We ran PBEsol on the band of the Si-O stretch of O bonded to C and Si (mixed with the motion of the slab's own bonds; O-C stretch of CH3 bonded to O; 8 modes per cell) on α-cristobalite SiO2(101) with 4.9 OCH3 per nm² (1.6 nm² cell) (remark: not checked against measurements; less sure, as it couples to atoms that were held; rough, from few k-points) and found that its IR intensity per cell summed over both in-plane directions is 440 km/mol.

When the band of the N-H stretch of hydrogen-bonded NH2 bonded to Al (3 modes per cell) on AlN(0001) with NH2 and NH3 coadsorbed in a 3:1 ratio and occupying all top-layer Al sites (supercell cross-section 1.0 nm²) is calculated with PBEsol (remark: not checked against measurements; the slab has an unscreened polarization field), the infrared band strength per cell for out-of-plane polarisation is 0.1 km/mol.

We ran PBEsol on the band of the rock of CH3 bonded to Si (mixed with the bend of OH bonded to two Al; the 2nd highest in wavenumber of 3 such; 2 modes per cell) at the reacting site after the step O-H* + SiMe3Cl → O-SiMe3* + HCl on hydroxylated α-Al2O3(0001) surface with 15.3 bridging OH groups per nm² (supercell cross-section 1.4 nm²) (remark: not checked against measurements; the product may have lower forms; rough, from few k-points) and found that its IR intensity per cell summed over both in-plane directions is 200 km/mol.

When the band of the antisymmetric Ga-N stretch of NH bonded to three Ga (mixed with the skeletal bend at NH bonded to three Ga; 2 modes per cell) at the reacting site after the step H2O(g) → OH* + H* (at two bonded surface atoms (bare Ga and bare N)) on clean GaN(10-10) (supercell cross-section 1.3 nm²) is calculated with PBEsol (remark: not checked against measurements; the product may have lower forms; less sure, as it couples to atoms that were held; rough, from few k-points), the IR intensity per cell summed over both in-plane directions is 580 km/mol.

We ran PBEsol on the band of the bend of SiH bonded to two Ge (the higher in wavenumber of 2 such; one mode per cell) at the reacting site after the step H* + H* → H2(g) (with both atoms from the first of two neighbouring top atoms that aren't dimerised (SiH-H and SiH-H); each site atom also has an outer H) on H-covered Ge(001)-2×1, with its top layer of Si (supercell cross-section 2.6 nm²) (remark: not checked against measurements; the product may have lower forms; rough, from few k-points) and found that its IR intensity per cell summed over both in-plane directions is 1000 km/mol.

We ran PBEsol on the band of the wag of SiH2 bonded to Cl and Sn (one mode per cell) at the reacting site after the step SiH2Cl2(g) → SiH2Cl* + Cl* (at the two atoms of one dimer (bare Si and bare Sn)) on Si(001)-(2×1) slab with the remaining surface sites passivated by hydrogen (supercell cross-section 2.4 nm²) (remark: not checked against measurements; the product may have lower forms) and found that its infrared band strength per cell for out-of-plane polarisation is 130 km/mol.

When the band of the bend of NH bonded to two Si (mixed with the antisymmetric Si-N stretch of NH bonded to two Si; one mode per cell) at the reacting site after the step N-H* + Hf(NEtMe)4 → N-Hf(NEtMe)3* + HNEtMe on (0001)-oriented β-Si3N4 with 6.0 NH2 and 6.0 NH surface species per nm² (supercell cross-section 1.5 nm²) is calculated with r²SCAN+rVV10 (remark: not checked against measurements; the product may have lower forms), the infrared band strength per cell for out-of-plane polarisation is 20 km/mol.

We ran PBEsol on the band of the up-and-down vibration of H bonded to three Ru (one mode per cell) at the reacting site after the step H2O → OH* + H* (H2O dissociates at a bond to H) on bare Ru(0001) surface (supercell cross-section 1.0 nm²) (remark: not checked against measurements; the product may have lower forms) and found that its infrared band strength per cell for out-of-plane polarisation is 0.2 km/mol.

When the band of the antisymmetric Si-Cl stretch of Cl bonded to Si (one mode per cell) at the reacting site after the step SiH2Cl2(g) → SiHCl2* + H* (at the two atoms of one dimer (bare Si and bare Si)) on clean Si0.75Ge0.25(001)-2×1 (supercell cross-section 2.4 nm²) is calculated with rev-vdW-DF2 (remark: not checked against measurements; the product may have lower forms), the infrared band strength per cell for out-of-plane polarisation is 0.5 km/mol.

We ran PBEsol on the band of the Hf-O stretch of OH bonded to Hf and Zn (mixed with the skeletal bend at Zn bonded to C and two O; one mode per cell) at the reacting site after the step O-H* + ZnEt2 → O-ZnEt* + C2H6 on hydroxylated (-111) surface of monoclinic HfO2 with 2.3 terminal OH/nm² and 2.3 bridging OH/nm² (supercell cross-section 1.3 nm²) (remark: not checked against measurements; the product may have lower forms) and found that its infrared band strength per cell for out-of-plane polarisation is 15 km/mol.

We ran r²SCAN+rVV10 on the band of the bend of OH bonded to two In (3 modes per cell) on bixbyite In2O3(111) hydroxylated to 3.4 bridging OH groups per nm² (supercell cross-section 1.8 nm²) (remark: not checked against measurements) and found that its infrared band strength per cell for out-of-plane polarisation is 0.7 km/mol.

We ran PBEsol on the band of the Si-H stretch of SiH3 bonded to Si (one mode per cell) at the reacting site after the step SiH4(g) → SiH3* + H* (at the two atoms of one dimer (bare Si and bare Si)) on clean Si0.25Ge0.75(001)-2×1 (supercell cross-section 2.5 nm²) (remark: not checked against measurements; the product may have lower forms) and found that its infrared band strength per cell for out-of-plane polarisation is 11 km/mol.